wurtzite ZnO (space group P63mc), Cu on Zn's site next to a vacancy of O, charge +2, spin 1/2, about Cs symmetry, nucleus: Zn with 4 O at 1.95 to 2.01 Å, 3.15 Å from the atom with the most spin, mean of 2 alike / r2SCAN on HSE06 geometries (remark: the isotropic part lacks core polarization) / ⁶⁷Zn Fermi contact parameter a: -1.16 MHz / ⁶⁷Zn dipolar hyperfine coupling T (A∥ = a_iso + 2T): 1.22 MHz
polar orthorhombic (Pca21) Hf0.5Zr0.5O2 with Ga on 12.5% of the cation sites and Nb on 12.5% of the cation sites, zero stress, single Hf12Zr12Ga4Nb4O64 SQS cell, homogeneous polarization switching with polar and spacer layers interchanged / r2SCAN+rVV10 (remark: not checked against measurements) / energy of the polarization-reversed state with respect to the starting state, for a fixed dopant arrangement: 11.8 meV per formula unit / c-axis spontaneous polarization, half the polarization change on switching: 42.3 μC cm⁻²
a-HfO2 with a surface OH coverage of 6.7 per nm², dichlorobis(cyclopentadienyl)hafnium adsorbed on a full inhibitor layer of butanethiol (bound by BuSH + OH* → C4H9S* + H2O; 3.3 per nm²), supercell area 1.19 nm², p_gas = 10 Pa / transition-state theory on r2SCAN+rVV10 (remark: not checked against measurements; one patch of a glass that a learned potential made; with estimated vibrations) / common logarithm of the fraction of sites occupied by the intact molecule at equilibrium at 250 °C, disregarding reactions: -6.7
diffusion of the Al interstitial or interstitialcy along the Σ5 (210)[001] symmetric tilt grain boundary in diamond-cubic Si, defect charge +1 / GGA-PBEsol (remark: not checked against measurements; no finite-size charge correction; not relaxed in its magnetic state) / migration barrier along the easiest direction, referenced to bulk: -0.61 eV
binding of F⁻ to [SnF(H2O)3]⁺ in water to give [SnF2(H2O)] and 2 H2O / ωB97M-V/SMD//B3LYP-D4 with 12 explicit outer waters (remark: this method missed its lab check; the method's mean absolute error on like measurements is 1.8 log units) / log stability constant (log₁₀ K) at 25 °C: 2.8 / Δ_rG° at 25 °C: -16.0 kJ/mol
Ga in place of one Rh atom 0.5 Å below the Si-terminated MnP-type RhSi(011) surface, axes b < a < c, Ga relaxes off the site / BEEF-vdW on rescaled rev-vdW-DF2 geometries (remark: the same calculation in rev-vdW-DF2 missed its lab check on pure metals; reference state: a whole plane shifted sideways, so it may depend on the slab's size) / E_seg (vs. equivalent site 3.3 Å deep, negative when this site is preferred): -0.71 eV
bare Ru(0001), ordered monolayer of the phosphonic acid C12H27O3P (R-PO(OH)2 → RPO3* + H2, R = dodecyl) / rev-vdW-DF2 (remark: not checked against measurements; a small difference, which magnifies errors) / differential reaction energy per molecule from 3.17 to 3.97 molecules/nm² (negative = favorable): -3.4 eV / differential reaction energy per molecule from 3.97 to 4.54 molecules/nm² (negative = favorable): -3.1 eV
methylated amorphous SiO2 with 2.8 Si-CH3/nm² and 1.4 OH/nm² (model of SiOCH), ethanol adsorbed, 1.45 nm² supercell / transition-state theory on r2SCAN+rVV10 (remark: not checked against measurements; one patch of a glass that a learned potential made; the slab may have a lower form) / Arrhenius E_a for molecular desorption at 250 °C: 0.66 eV / log10 of the prefactor of molecular desorption in s⁻¹ at 250 °C: 16.5 / log10 of the first-order rate constant for molecular desorption in s⁻¹ at 150 °C: 8.6 / log10 of the first-order rate constant for molecular desorption in s⁻¹ at 250 °C: 10.2 / log10 of the first-order rate constant for molecular desorption in s⁻¹ at 350 °C: 11.2 / log10 of the first-order rate constant for molecular desorption in s⁻¹ at 450 °C: 11.9